Simulation summary

When the aqueous oxidation of the Si-Si bond of Si(OH)3-SiH3 (a cluster model of silicon) by peracetic acid with HF (3 further explicit waters, etchant at 1 mol/L, its parts already together, multistep oxidation) is calculated with LC-ωPBE-D3(BJ)/SMD//B3LYP-D4 (remark: this method missed its lab check), the free energy of the pre-reaction complex with respect to the isolated reactants at 25 °C is 13.5 kJ/mol, the Gibbs free energy of the first transition state (Si-O bond formation and 2 H transfers) relative to the separated reactants at 25 °C is 67.3 kJ/mol, the ΔG_IM relative to the sum of the isolated reactants (adduct intermediate, T = 25 °C) is 64.8 kJ/mol, the Gibbs free energy of TS2 (Si–O formation, Si–Si and O–O cleavage, H transfer) relative to the separated reactants at 25 °C is 93.3 kJ/mol and the ΔG of the product complex vs. separated reactants (25 °C) is -530.8 kJ/mol.

We ran ωB97X-D3(BJ) on gaseous Sc(NH2)⁺ (doublet, cation of: amidoscandium) and found that its ω_1 (harmonic, 6 modes in ascending order) is 435 cm^-1, its ω_2 (harmonic, 6 modes in ascending order) is 604 cm^-1, its ω_3 (harmonic, 6 modes in ascending order) is 684 cm^-1, its ω_4 (harmonic, 6 modes in ascending order) is 1543 cm^-1, its ω_5 (harmonic, 6 modes in ascending order) is 3524 cm^-1 and its ω_6 (harmonic, 6 modes in ascending order) is 3606 cm^-1.

We ran vdW-DF2 on BuSH adsorbed on bare NiSi(010), in the setting Pnma, whose b is the shortest axis (coverage 0.89 per nm², reacted: split into C4H9S (on Si) and H (on Si), 1 S-H bond opened) (remark: not checked against measurements; the thin slab distorts; the surface is metastable, as it has a lower form; other products may be lower) and found that its energy of reactive adsorption from the gas phase, negative for exothermic adsorption is -1.69 eV.

We ran RPBE on P at the Ir/TaN coincidence phase boundary, (111) plane of Ir against the Ta-terminated (0001) plane of WC-type TaN (1 solute per 1.02 nm², 16:13 surface unit cell match, twist angle 13.9°, TaN strain 2.7% and 2.7%) (remark: the same calculation in r2SCAN missed its lab check; an idealized interface, with no sites tried inside the TaN; the conductor would break within itself first) and found that its change in ideal work of separation per segregant atom, Rice-Wang thermodynamic model, segregant on the Ir fracture surface (negative if embrittling) is -2.21 eV.

We ran r2SCAN on Al_{Te} in α-tellurium dioxide [No. 92] and found that its Bader charge of the Al atom in charge state -1 is 2.59 e and its Bader charge of the Al atom in charge state -3 is 2.60 e.

We ran r2SCAN on a Ga atom (bonded to 4 O; 3.12 Å from the defect) at an O vacancy (charge +2; the missing O was bonded to 1 Ga and 2 Zn; nearest metals Zn at 2.5 Å, Zn at 2.5 Å, Ga at 2.9 Å, Ga at 3.1 Å and Ga at 3.4 Å) in a-GaZnO (Ga:Zn = 1:2) (remark: not checked against measurements; a learned potential made the glass; includes a lasting rearrangement of the glass; without the cell's charged background, about 0.2 eV higher per unit of positive charge; with the core hole its sign may differ) and found that its initial-state Ga 1s core-level binding energy shift relative to the Ga average in the defect-free film is 0.08 eV and its initial-state Ga 1s core-level shift (CLS) from the same atom's binding energy in the pristine structure is 0.05 eV.

We ran LAK on r2SCAN geometries on a Zn atom (neighbours O at 1.93, 2.05 and 2.08 Å; nearest metal Zn at 2.82 Å; 2.65 Å from the defect) with the most spin in its sphere at an O vacancy holding one H (charge 0; as H on metal; the missing O was bonded to 2 Ga and 1 Zn; nearest metals Ga at 1.8 Å, Ga at 1.9 Å, Zn at 2.6 Å, Ga at 3.5 Å and Zn at 3.6 Å) in amorphous In-Ga-Zn oxide (In:Ga:Zn = 1:3:2) (remark: not checked against measurements; a learned potential made the glass; the isotropic part lacks core polarization; this form is never the stable one in HSE06) and found that its isotropic value of the ⁶⁷Zn hyperfine A tensor is 438 MHz, its ⁶⁷Zn hyperfine coupling A_xx (smallest-magnitude principal value) is 426 MHz, its intermediate-magnitude principal value of the ⁶⁷Zn hyperfine tensor is 428 MHz and its principal value of A(⁶⁷Zn) with the largest magnitude is 459 MHz.

We ran LAK + Boltzmann transport with a constant mean free path on fcc calcium (r2SCAN-relaxed structure) (remark: not checked against measurements) and found that its transverse orbital magnetoresistance Δρ/ρ at Bλ = 100 T nm (averaged over three axes) is 1.5 %, its transverse orbital magnetoresistance Δρ/ρ at Bλ = 1000 T nm (averaged over three axes) is 45 %, its longitudinal orbital MR (three-axis average, field × mean free path = 100 T nm) is 1.2 % and its longitudinal orbital MR (three-axis average, field × mean free path = 1000 T nm) is 34 %.

When missing O atom with F added, near the boundary of amorphous Al₂O₃ on amorphous In₃GaZn₂O₈ (distance from interface 2 into the amorphous In₃GaZn₂O₈: 0.6 Å) is calculated with r2SCAN (remark: one site in one model; shallow levels aren't counted), the stable charge state across the a-In₃GaZn₂O₈ band gap is 1 e.

We ran HISS on an O vacancy in the near-interface region of SiO₂ on strained Si₀.₇₅Ge₀.₂₅(001) (matched to Si) (0.9 Å into the Si0.75Ge0.25 from interface 1, total charge 0, reaction: Si-Si + H2O → Si-OH + H-Si) (remark: one path at one site in one model; not checked against measurements) and found that its forward barrier height is 1.03 eV, its reverse barrier is 1.80 eV and its energy change of the reaction (products minus reactants) is -0.77 eV.

We ran DD-RSH-CAM on interstitial N in hexagonal La2O3 [P-3m1] (remark: a lower state may be missing; the guest may have taken a host atom's site; r2SCAN misplaces the host's 4f levels; the host's gap may be too wide; this method missed its lab check) and found that its E(-/3-) - E_VBM is 4.01 eV and its E_CBM - E(-/3-) is 2.28 eV.

We ran ωB97M-V/SMD//B3LYP-D4 on the intermediate in the aqueous cleavage of the Si-O bond of Si(OSiH3)3-OH (a cluster model of SiO2) by H2O2 (keeping its O-O bond) (3 further explicit waters, etchant at 1 mol/L, associative path; at this point: adduct) and found that its bond order (Wiberg) of the Si–O linkage to the departing fragment is 0.41, its IAO charge on the central Si atom is 1.86 e and its IAO charge q(O) of the leaving atom is -0.70 e.